MgZn3Se4 (space group P-43m, no. 215), substitutional chromium on the magnesium site (CrMg), an ordered alloy by DD-RSH-CAM (remark: this method missed its lab check on levels) → zero phonon line (electron capture at charge +1) 2.85 eV, relaxation energy (electron capture at charge +1) 0.43 eV, mean phonon energy (electron capture at charge +1) 25 meV, lower bound on the Huang Rhys factor (electron capture at charge +1) 17.5, classical barrier to nonradiative capture (electron capture at charge +1) 3.36 eV, emission peak if radiative (electron capture at charge +1) 2.41 eV
hydroxylated α-cristobalite SiO2(101) (single silanols, 4.9 OH/nm²), band of the bend of OH bonded to Ga (one mode per cell) at the reacting site after the step Ga-O-H* + HfCl4 → Ga-O-HfCl3* + HCl (earlier: GaMe3 binds at O-H and loses Me as CH4, then H2O replaces the grafted group's Me with OH, releasing CH4 (twice)), 1.6 nm² cell by rev-vdW-DF2 (remark: not checked against measurements; the product may have lower forms) → infrared intensity (per cell, field normal to the surface) 0.4 km/mol